First-principles data

compound  case  theory  remark  result
GaP  vacancy on the Ga sublattice adjacent to Mg incorporated on the Ga sublattice, charge -2, atom: P with 2 Ga at 2.40 to 2.41 Å, 1 P at 2.42 Å and 1 Mg at 2.69 Å, 1.8 Å from the defect  PBEsol ΔSCF on r²SCAN geometries  such values missed their lab check, which had only other elements; one k-point can split like atoms by about 0.3 eV; less sure, as charge may have moved towards the hole  core-level P 2p binding-energy shift (relative to the perfect crystal) -0.39 eV
Ge  substitutional P atom adjacent to a substitutional Bi atom, at the measured lattice, charge 0, atom: P with 3 Ge at 2.36 Å, part of the defect  PBEsol ΔSCF on r²SCAN geometries  such values missed their lab check, which had only other elements; one k-point can split like atoms by about 0.3 eV; less sure, as charge may have moved towards the hole  core-level P 2p binding-energy shift (relative to P on Ge's site at charge +1) -1.18 eV